Computed values

compound & symmetry & method & computed lowest direct band-gap energy E$_{dir}$ [eV] \\
\hline
RbFr$_{4}$Br$_{5}$ & Immm & HSE & 4.986 \\